Simulation summary

According to r²SCAN+rVV10, the (001) surface of Sr(OH)2 [Pnma] has a γ$_{surf}$ of 0.54 J/m².

At the r2SCAN meta-GGA level, the Ni$_{4}$HfAs$_{2}$ (201) surface [P4$_{2}$/mnm, tetragonal] (no spin) shows a γ$_{surf}$ of 1.57 J/m².